KRb3Bi8 [P-4m2] was studied in r²SCAN+D3(BJ) (remark: doubtful: it includes the strain energy of another functional's geometry), where its ΔH_mix relative to KBi₂ (Fd3̄m) and RbBi₂ (Fd3̄m) equals 0.576 meV per atom.